DFT results

Task: estimate the DFT-r2SCAN result for an ordered alloy formed by replacing 1 out of every 16 W atoms with Be in W [Im3̄m] (W₁₅Be cell in Pm-3m, no net charge).
Answer: average lattice constant a (per host unit cell) 3.146 Å